Computed values

| Formula | Space group | Method | Electron effective mass m* [m_e] |
|---|---|---|---|
| Sr2AcSbO6 | P21/c | r²SCAN | 0.41 |
| orthorhombic C8H7N3S2 | No. 19 | r2SCAN+rVV10 | 3.30 |
| SrHfTe3 | C2/m | r2SCAN+rVV10 | 0.56 |
| cubic lithium magnesium iridium hydride (LiMgIrH6) | No. 215 | r²SCAN | 0.52 |
| tetragonal cobalt titanium tantalum oxide (CoTiTaO6) | No. 102 | r2SCAN+U | 1.10 |
| NiPO4 | Pna21 | r2SCAN+U | 30.00 |
| trigonal terbium indium tin chloride (TbInSnCl6) | No. 149 | r2SCAN+rVV10 | 1.70 |
| orthorhombic NaScSe2O6 | No. 62 | r²SCAN | 4.90 |
| K3Mg2AsO6 | C2/m | r²SCAN | 0.47 |
| monoclinic strontium copper chromium sulfide (SrCuCrS3) | No. 11 | r²SCAN | 2.80 |
| CaMg2CrN4 | Pmn21 | r²SCAN | 2.80 |
| triclinic potassium thallium fluoride (KTlF3) | No. 2 | r²SCAN | 0.94 |
| Ca7RhN6 | Ibam | r²SCAN | 6.30 |
| Dy2GeI2 | P-3m1 | r2SCAN+rVV10 | 0.31 |
| tetragonal potassium thallium indium fluoride (KTl2InF6) | No. 87 | r²SCAN | 0.59 |
| monoclinic zinc tetraphosphide | No. 14 | r²SCAN | 0.43 |